Calculated properties

* GeH in P-3m1: HSE computed VBM–CBM gap 1.8 eV
* tetragonal yttrium vanadium selenide YVSe4 in I41/amd: MS2 (remark: doubtful: it includes the strain energy of another functional's geometry) formation energy from the elements -1.0 eV/atom
* LaPdPb in P63mc: r²SCAN (remark: without LO-TO splitting) highest Γ-point phonon frequency 145 cm^-1
* trigonal As2O3 in P31c, at 7.5 GPa: r²SCAN lowest zone-center optical phonon frequency (negative if imaginary) 78.29 cm^-1, relative permittivity εr (electronic contribution, averaged over directions) 5.005, n∞ (orientational average) 2.237, optical birefringence (extraordinary minus ordinary) 0.216 [experiment: As2O3 (arsenolite, Fd-3m) at ambient pressure: refractive index 1.75 (cubic, isotropic); As2O3 (claudetite, P21/c) at ambient pressure: size of the birefringence 0.14 (greatest minus least index)]
* RbBaSb in P4/nmm: DD-r2SCANH computed VBM–CBM gap 2.0 eV
* rhombohedral Al5P3BiSb in R3m, shear strain of +3.6% between the [1-100] and [0001] directions: r2SCAN+rVV10 density of states within about 0.2 eV of the Fermi energy 0.054 states/eV per atom
* LaZrCo2Ge2 in P-3m1: r²SCAN density of states within about 0.2 eV of the Fermi energy 0.588 states/eV per atom
* orthorhombic magnesium cadmium mercury sulfide MgCdHgS3 in Imm2: GGA-PBEsol computed VBM–CBM gap 1.0 eV
* tetragonal intermetallic MgRh2In in P4/mmm: r²SCAN bulk resistivity × MFP, basal plane 12.61 10⁻¹⁶ Ω m², ρ × λ parallel to the c axis 12.65 10⁻¹⁶ Ω m²
* trigonal intermetallic Ag2Sn3 in P-3m1: HSEsol K0 67 GPa
* LaNiGe2Si in I4mm: GGA-PBEsol (remark: without LO-TO splitting) highest Γ-point phonon frequency 351 cm^-1
* SrMg2Cu2 in Fmmm: AM05 density of states within about 0.4 eV of the Fermi energy 0.530 states/eV per atom